Crystal & Space group & Method & Formation energy from the elements [eV atom⁻¹] \\
\hline
Cs$_{2}$KAg$_{2}$F$_{7}$ & I4/mmm, no. 139 & DFT (r2SCAN) & -2.20 \\
Ba$_{5}$LaSe$_{6}$ & C2/m, no. 12 & r2SCAN+rVV10 & -2.35 \\
Mg2Ag6Al & P42/mnm & DFT (r2SCAN) & -0.13 \\
Gd$_{2}$IrAl$_{4}$Ge$_{2}$ & I4/mmm, no. 139 & DFT (r2SCAN) & -0.84 \\